First-principles data

According to DFT-PBEsol, TeS2 (P6_3/mmc, hexagonal) (remark: doubtful: it includes the strain energy of another functional's geometry) has an energy relative to the P212121 phase of 108.0 meV per atom.